Computed values

* Pt2SnSTe4Se (No. 8): MS1 (remark: doubtful: it includes the strain energy of another functional's geometry) SnPt2SSe5–SnPt2STe5 mixing energy (Cm endmembers as reference) -3.044 meV per atom